Calculated properties

monoclinic CoPdSe4 (P2/m) by r2SCAN+rVV10 => shear modulus of elasticity 28.3 GPa, elastic modulus 74.5 GPa, transverse contraction ratio 0.32, volumetric mass density 7.09 g/cm³, K 59.2 GPa, universal anisotropy index A^U 2.9
monoclinic Zr2IrP (P21/m) by r²SCAN => shear modulus of elasticity 75.9 GPa, elastic modulus 198 GPa, transverse contraction ratio 0.30, volumetric mass density 9.26 g/cm³, K 164 GPa, universal anisotropy index A^U 0.33
tetragonal Zr2TiGa2 (P4/mbm) by r²SCAN => shear modulus of elasticity 78.7 GPa, elastic modulus 193 GPa, transverse contraction ratio 0.23, volumetric mass density 6.46 g/cm³, K 119 GPa, universal anisotropy index A^U 0.50
trigonal Y6MgSi2S14 (P3) by r²SCAN => shear modulus of elasticity 37.0 GPa, elastic modulus 94.7 GPa, transverse contraction ratio 0.28, volumetric mass density 3.68 g/cm³, K 71.9 GPa, universal anisotropy index A^U 0.63 [lab value: Y6MgSi2S14 (hexagonal, P63): density 3.745 g/cm³ (single crystal, calculated from X-ray cell)]